Calculated properties

With DFT-r2SCAN, we obtain for H at an interstitial site in amorphous In-Mg oxide (In:Mg = 5:1 at. ratio) (145-atom supercell, sample 2, EF at the CBM, referenced to ½H2) (remark: a learned potential made the glass; not checked against measurements) a ΔEf of the most stable configuration among the sites, q = +1 of -1.63 eV and a formation energy of the charge -1 defect at its most stable site, with only hydrides counted in the -1 state of 1.00 eV.